Calculated properties

Q: What does SevenNet-0 (machine-learned potential) give for La2Co3AgSi4 (C222)?
A: The Debye temperature from elastic wave velocities is 299.8 K.

Task: estimate the DFT (r2SCAN) result for Ba2 Cr1 O6 Sb1 (Fm3̄m, cubic).
Answer: Debye temperature from elastic wave velocities 560.1 K